DFT results

amorphous Ga-Zn oxide (Ga:Zn = 5:1), O atom (neighbours Ga at 1.89 Å (which has 3 O), Ga at 1.96 Å (4 O), Ga at 2.06 Å (4 O), Zn at 2.19 Å (5 O); 5.29 Å from the defect) at an O vacancy holding one H (charge 0; as H on metal; the missing O was bonded to 2 Ga and 2 Zn; nearest metals Zn at 1.8 Å, Ga at 1.9 Å, Zn at 2.2 Å, Ga at 2.3 Å and Ga at 3.2 Å) by r2SCAN meta-GGA (remark: not checked against measurements; a learned potential made the glass; this form is never the stable one in HSE06) => isotropic ¹⁷O hyperfine constant a_iso -51.3 MHz, ¹⁷O hyperfine principal value (smallest in magnitude) -37.8 MHz, principal ¹⁷O hyperfine coupling constant of intermediate magnitude -38.1 MHz, ¹⁷O hyperfine principal value (largest in magnitude) -77.9 MHz
gaseous Mn(EtCp)2⁺, cation of: bis(ethylcyclopentadienyl)manganese by ωB97M-V//ωB97X-D3(BJ) => spin multiplicity of the ground state 3